At the DFT-r2SCAN level, K3ClBr2 [No. 164] shows an atomic volume of 34.3 Å³ per atom.